Computed values

Ti3C2Si (space group P63/mmc), B substituting for C, 1 in 16 by LDA (remark: doubtful: it includes the strain energy of another functional's geometry) → ΔE_sub 1.21 eV
LaCu6In6 (space group C2/m, no. 12), manganese-on-copper substitution (site 1 of 2), sublattice concentration 1/12 by PBEsol → ΔE_sub 0.70 eV
wadsleyite (dimagnesium silicate), bismuth-on-silicon substitution, sublattice concentration 1/4 by TPSS (remark: doubtful: it includes the strain energy of another functional's geometry) → ΔE_sub 7.16 eV
Ge2Si (space group P1, no. 1), carbon-on-germanium substitution (site 2 of 8), sublattice concentration 1/16 by LDA (remark: doubtful: it includes the strain energy of another functional's geometry) → ΔE_sub 1.85 eV